Calculations on PZT 40/60 (Pb₅Zr₂Ti₃O₁₅) (No. 8) with G0W0@r²SCAN (with r²SCAN's spin-orbit coupling added) yield a calculated least direct gap by G0W0 with spin-orbit coupling of 4.31 eV and a calculated excess of the least direct gap over the band gap by G0W0 with spin-orbit coupling of 0.51 eV.
Calculations on Be2Si2As3P (C2) with G0W0@r²SCAN (with r²SCAN's spin-orbit coupling added) yield a calculated least direct gap by G0W0 with spin-orbit coupling of 1.88 eV and a calculated excess of the least direct gap over the band gap by G0W0 with spin-orbit coupling of 0.07 eV.
Calculations on Rb₂SiS₃ (No. 12) with G0W0@r²SCAN (with r²SCAN's spin-orbit coupling added) yield a calculated least direct gap by G0W0 with spin-orbit coupling of 5.24 eV and a calculated excess of the least direct gap over the band gap by G0W0 with spin-orbit coupling of 0.08 eV.